## slab model of the antipolar orthorhombic Pbca ZrO2 (100) surface (free-standing, 6 cation layers), NH3 adsorbed on both surfaces at 1 per 27 Å² each, indexed to lattice parameters 10.1, 5.3 and 5.1 Å
r²SCAN+rVV10 results
remark: not checked against measurements
avg. bond length (cation layer no. 1 from the surface, top/bottom avg.): 2.121 Å
avg. bond length (cation layer no. 2 from the surface, top/bottom avg.): 2.147 Å
avg. bond length (cation layer no. 3 from the surface, top/bottom avg.): 2.152 Å

## unsupported (111) nanosheet of 5 cation layers taken from the cubic P-43m polymorph of HfO2, at -3% biaxial strain, bare, held to its symmetry
r²SCAN+rVV10 results
remark: not checked against measurements; keeps its phase only while its symmetry is held
mean nearest-neighbor cation–anion distance in cation layer 1 from the polarization's positive face: 2.161 Å
mean nearest-neighbor cation–anion distance in cation layer 2 from the polarization's positive face: 2.145 Å
mean nearest-neighbor cation–anion distance in cation layer 3 from the polarization's positive face: 2.148 Å
mean nearest-neighbor cation–anion distance in cation layer 4 from the polarization's positive face: 2.146 Å
mean nearest-neighbor cation–anion distance in cation layer 5 from the polarization's positive face: 2.153 Å

## isolated slab with 8 metal-atom layers built from bulk P21/c Hf0.5Zr0.5O2 in the (011) orientation, alternating Hf/Zr layers, NH substituted for O at 3 site(s) per 38 Å² cell on each side
r²SCAN+rVV10 results
remark: not checked against measurements; sensitive to the arrangement of H
mean bond length in cation plane 1 from the higher-E_vac surface: 2.097 Å
mean bond length in cation plane 2 from the higher-E_vac surface: 2.154 Å
mean bond length in cation plane 3 from the higher-E_vac surface: 2.137 Å
mean bond length in cation plane 4 from the higher-E_vac surface: 2.132 Å
mean bond length in cation plane 5 from the higher-E_vac surface: 2.132 Å
mean bond length in cation plane 6 from the higher-E_vac surface: 2.136 Å